Calculated properties

dissociation of adsorbed IrH(CO)4 into adsorbed Ir(CO)4 and H on NH-precovered Ir(111) (5.8 NH per nm²), supercell area of 1.03 nm² by rev-vdW-DF2 (remark: this method missed its lab check on clean surfaces' barriers; the layer rearranges into a higher form than its reference, and a lower one may exist; the clean surface's value is doubtful) => transition-state destabilization relative to the clean surface, both energies referenced to the gas (positive = less stable) 0.61 eV